a bilayer of GaSe-type In2SSe (Se-In-In-S from the bottom) on GaSe-type In2SSe (S-In-In-Se from the bottom) in AbbA BccB stacking, sites lettered from the bottom, anions in capitals | HSE06 on r2SCAN+rVV10 geometries (remark: not checked against measurements) | valence band maximum relative to the vacuum above (at 0.19 of the way from Γ to K) -6.486 eV | share of the valence band maximum on layer 1 from the bottom 50 % | share of the valence band maximum on layer 2 from the bottom 50 % | conduction band minimum relative to the vacuum above (at Γ) -4.456 eV | share of the conduction band minimum on layer 1 from the bottom 49 % | share of the conduction band minimum on layer 2 from the bottom 51 %
bilayer of BiTeI (Te-Bi-I from the bottom) on BiTeI (I-Bi-Te from the bottom) in AcB CbA stacking, registry given bottom first, anions in caps | r2SCAN+rVV10 (remark: not checked against measurements) | valence band maximum relative to the vacuum above (at Γ) -5.846 eV | share of the valence band maximum on layer 1 from the bottom 50 % | share of the valence band maximum on layer 2 from the bottom 50 % | conduction band minimum relative to the vacuum above (at Γ) -4.329 eV | share of the conduction band minimum on layer 1 from the bottom 50 % | share of the conduction band minimum on layer 2 from the bottom 50 %